First-principles data

Compound	System	Theory	Remark	Isotropic hyperfine interaction constant of the ¹⁷O nucleus [MHz]	Principal ¹⁷O hyperfine coupling constant of smallest magnitude [MHz]	Oxygen-17 principal hyperfine parameter A of intermediate magnitude [MHz]	Largest-magnitude ¹⁷O A-tensor principal component [MHz]
amorphous Ga2O3	O atom (neighbours Ga at 1.83 Å (which has 4 O), Ga at 1.87 Å (4 O), Ga at 2.02 Å (6 O); 2.6 Å from the defect) at interstitial H (charge 0; as unbonded H; nearest metals Ga at 2.6 Å, Ga at 2.9 Å, Ga at 2.9 Å, Ga at 2.9 Å and Ga at 3.0 Å)	LAK on r²SCAN geometries	a learned potential made the glass; the structure isn't a minimum in HSE06; this form is never the stable one in HSE06	-14.9	-7.8	-8.0	-29.1
amorphous GaZnO_x (Ga/Zn = 5/1)	O atom (neighbours Ga at 1.87 Å (which has 3 O), Ga at 1.88 Å (4 O), Ga at 2.09 Å (5 O); 2.49 Å from the defect) at an O vacancy (charge +1; the missing O was bonded to 3 Ga and 1 Zn; nearest metals Ga at 1.7 Å, Ga at 2.1 Å, Ga at 2.1 Å, Zn at 2.7 Å and Ga at 3.5 Å)	LAK on r²SCAN geometries	not checked against measurements; a learned potential made the glass; this form is never the stable one in HSE06	-58.2	-47.9	-48.2	-78.4
amorphous InGaO_x (In/Ga = 1/5)	O atom (neighbours Ga at 1.85 Å (which has 4 O), Ga at 1.90 Å (4 O), Ga at 1.96 Å (5 O); 2.46 Å from the defect) at an O vacancy holding two H (charge +1; as two H on metals; the missing O was bonded to 1 In and 3 Ga; nearest metals Ga at 2.1 Å, Ga at 2.3 Å, In at 2.3 Å, Ga at 2.9 Å and In at 3.6 Å)	DFT (r2SCAN)	a learned potential made the glass; the structure isn't a minimum in HSE06; this form is never the stable one in HSE06	-22.9	-8.4	-9.1	-51.0
amorphous In-Ga-Zn oxide (In:Ga:Zn = 4:1:1)	O atom (neighbours In at 2.15 Å (which has 5 O), In at 2.18 Å (5 O), Zn at 2.20 Å (5 O), In at 2.34 Å (6 O); 6.32 Å from the defect) at an O vacancy holding one H (charge 0; as H on metal; the missing O was bonded to 3 In and 1 Zn; nearest metals Zn at 1.6 Å, In at 2.1 Å, In at 2.2 Å, In at 3.6 Å and In at 3.6 Å)	LAK on r²SCAN geometries	not checked against measurements; a learned potential made the glass; this form is never the stable one in HSE06	-54.5	-38.7	-39.0	-85.8
amorphous GaZnO_x (Ga/Zn = 2/1)	O atom (neighbours Ga at 1.80 Å (which has 4 O), Zn at 1.92 Å (4 O), Zn at 1.97 Å (5 O); H at 2.25 Å; 2.24 Å from the defect) at an O vacancy holding two H (charge +1; as two H on metals; the missing O was bonded to 2 Ga and 2 Zn; nearest metals Ga at 2.2 Å, Zn at 2.4 Å, Ga at 2.4 Å, Zn at 2.6 Å and Ga at 3.6 Å)	HSE06 on r²SCAN geometries	a learned potential made the glass; this form is never the stable one in HSE06	-39.6	-20.8	-20.9	-77.0
amorphous indium gallium zinc oxide with an atomic ratio of In:Ga:Zn = 2:2:1	O atom (neighbours Zn at 2.01 Å (which has 4 O), Ga at 2.09 Å (5 O), In at 2.16 Å (6 O), In at 2.31 Å (6 O); 2.51 Å from the defect) at interstitial H (charge 0; as H on metal; nearest metals Zn at 1.7 Å, Ga at 1.9 Å, In at 2.9 Å, Ga at 3.1 Å and In at 3.1 Å)	HSE06 on r²SCAN geometries	a learned potential made the glass; the structure isn't a minimum in HSE06; this form is never the stable one in HSE06	-17.7	4.8	5.0	-62.8
a-InGaZnO4 (cooling rate 3 K/ps)	O atom (neighbours Ga at 1.81 Å (which has 4 O), Zn at 1.98 Å (4 O), In at 2.10 Å (5 O); 3.25 Å from the defect) at an O vacancy (charge +1; the missing O was bonded to 2 In and 1 Ga; nearest metals Ga at 1.7 Å, In at 1.9 Å, In at 2.4 Å, Zn at 3.2 Å and Zn at 3.3 Å)	HSE06 on r²SCAN geometries	not checked against measurements; a learned potential made the glass; this form is never the stable one in HSE06	-42.1	-30.1	-30.3	-66.0
amorphous indium gallium zinc oxide with an atomic ratio of In:Ga:Zn = 1:3:6	O atom (neighbours Ga at 1.85 Å (which has 4 O), Ga at 1.85 Å (3 O), In at 2.19 Å (4 O); 2.29 Å from the defect) at an O vacancy holding one H (charge 0; as H on metal; the missing O was bonded to 2 In, 1 Ga and 1 Zn; nearest metals In at 1.9 Å, Zn at 2.0 Å, Ga at 2.6 Å, In at 2.6 Å and Zn at 3.0 Å)	LAK on r²SCAN geometries	not checked against measurements; a learned potential made the glass; this form is never the stable one in HSE06	-44.2	-35.1	-35.3	-62.1
amorphous InZnO_x (In/Zn = 5/1)	O atom (neighbours In at 2.16 Å (which has 6 O), In at 2.17 Å (5 O), In at 2.30 Å (5 O), In at 2.34 Å (6 O); 3.08 Å from the defect) at an O vacancy (charge +1; the missing O was bonded to 1 In and 2 Zn; nearest metals Zn at 1.8 Å, In at 2.0 Å, Zn at 2.3 Å, In at 3.1 Å and In at 3.6 Å)	HSE06 on r²SCAN geometries	not checked against measurements; a learned potential made the glass; it may ionize in a larger cell; this form is never the stable one in HSE06	-53.0	-45.2	-45.4	-68.4
amorphous InGaO_x (In/Ga = 1/2)	O atom (neighbours Ga at 1.87 Å (which has 4 O), Ga at 1.88 Å (3 O), In at 2.24 Å (5 O); 3.18 Å from the defect) at an O vacancy (charge +1; the missing O was bonded to 2 In and 1 Ga; nearest metals Ga at 1.9 Å, In at 2.1 Å, In at 2.4 Å, Ga at 3.0 Å and Ga at 3.4 Å)	HSE06 on r²SCAN geometries	not checked against measurements; a learned potential made the glass; this form is never the stable one in HSE06	-33.7	-21.8	-22.2	-57.2
amorphous indium gallium zinc oxide with an atomic ratio of In:Ga:Zn = 5:1:3	O atom (neighbours Ga at 1.83 Å (which has 3 O), Zn at 1.95 Å (4 O), In at 2.16 Å (6 O); 2.6 Å from the defect) at an O vacancy (charge +1; the missing O was bonded to 1 In, 1 Ga and 1 Zn; nearest metals Ga at 1.6 Å, Zn at 1.7 Å, In at 2.3 Å, Zn at 3.4 Å and In at 3.5 Å)	HSE06 on r²SCAN geometries	not checked against measurements; a learned potential made the glass; it may ionize in a larger cell; this form is never the stable one in HSE06	-46.4	-35.7	-36.2	-67.2
amorphous indium gallium zinc oxide with an atomic ratio of In:Ga:Zn = 3:1:2	O atom (neighbours Ga at 1.84 Å (which has 5 O), Zn at 1.93 Å (4 O), In at 2.12 Å (6 O); 2.38 Å from the defect) at interstitial H (charge 0; as H on metal; nearest metals Zn at 1.7 Å, Zn at 1.9 Å, In at 2.7 Å, Ga at 3.1 Å and In at 3.3 Å)	DFT (r2SCAN)	a learned potential made the glass; the structure isn't a minimum in HSE06; this form is never the stable one in HSE06	-21.8	-3.5	-3.6	-58.3
amorphous indium gallium zinc oxide with an atomic ratio of In:Ga:Zn = 1:2:1	O atom (neighbours Ga at 1.87 Å (which has 4 O), Ga at 1.91 Å (5 O), Ga at 1.92 Å (5 O); 2.34 Å from the defect) at interstitial H (charge 0; as H on metal; nearest metals Zn at 1.7 Å, Zn at 2.6 Å, Ga at 2.9 Å, Ga at 3.2 Å and Zn at 3.3 Å)	DFT (r2SCAN)	a learned potential made the glass; the structure isn't a minimum in HSE06; this form is never the stable one in HSE06	-27.0	-17.9	-17.9	-45.3
amorphous In-Ga-Zn oxide (In:Ga:Zn = 1:1:4)	O atom (neighbours Ga at 1.94 Å (which has 4 O), Zn at 2.00 Å (4 O), Zn at 2.03 Å (4 O), Zn at 2.09 Å (4 O); 2.73 Å from the defect) at an O vacancy (charge +1; the missing O was bonded to 1 In, 1 Ga and 2 Zn; nearest metals Ga at 1.8 Å, Zn at 2.2 Å, In at 2.5 Å, Zn at 2.6 Å and Zn at 3.2 Å)	DFT (r2SCAN)	not checked against measurements; a learned potential made the glass; this form is never the stable one in HSE06	-58.2	-46.1	-46.3	-82.3
amorphous indium gallium zinc oxide with an atomic ratio of In:Ga:Zn = 10:1:1	O atom (neighbours In at 2.05 Å (which has 3 O), In at 2.07 Å (5 O), In at 2.08 Å (5 O); 2.78 Å from the defect) at an O vacancy (charge +1; the missing O was bonded to 3 In; nearest metals In at 1.7 Å, In at 2.2 Å, In at 2.3 Å, In at 3.2 Å and In at 3.6 Å)	LAK on r²SCAN geometries	not checked against measurements; a learned potential made the glass; this form is never the stable one in HSE06	-39.8	-29.0	-29.2	-61.2
amorphous GaZnO_x (Ga/Zn = 1/5)	O atom (neighbours Zn at 1.98 Å (which has 5 O), Zn at 2.00 Å (4 O), Zn at 2.01 Å (4 O), Zn at 2.01 Å (4 O); 2.49 Å from the defect) at interstitial H (charge 0; as H on metal; nearest metals Zn at 1.8 Å, Zn at 1.8 Å, Zn at 2.7 Å, Zn at 2.9 Å and Zn at 2.9 Å)	LAK on r²SCAN geometries	a learned potential made the glass; this form is never the stable one in HSE06	-33.7	-13.3	-13.6	-74.1